Calculations on the (101̄1) surface plane of Ba₃Si₆O₉N₄ (P3) with r2SCAN meta-GGA yield a specific surface energy of 1.2 J m⁻².
With r2SCAN meta-GGA, we obtain for the (11̄1) surface plane of Ta₁₅CrZn₈N₃₂ (P1) (remark: may be polar) a specific surface energy of 1.7 J m⁻².
Calculations on the (001) surface plane of YSb₃Se₆ (P2₁/m) with r²SCAN+rVV10 yield a specific surface energy of 0.2 J m⁻².
With r2SCAN meta-GGA, we obtain for the (0001) surface plane of NaBC (P6₃/mmc) a specific surface energy of 0.9 J m⁻².
Calculations on the (213) surface plane of Ra₃GeO₅ (I4/mcm) with r2SCAN meta-GGA (remark: may be polar) yield a specific surface energy of 0.9 J m⁻².
Calculations on the (010) surface of SrSn2O3 (Pnma) with r2SCAN meta-GGA yield a specific surface energy of 0.4 J m⁻².
Calculations on the (118) surface plane of CdPt₂ (I4₁/amd) with RPBE yield a specific surface energy of 1.0 J m⁻².
Calculations on the (101̄1) surface plane of Ti₃InN₂ (P6₃/mmc) with r2SCAN meta-GGA yield a specific surface energy of 1.7 J m⁻².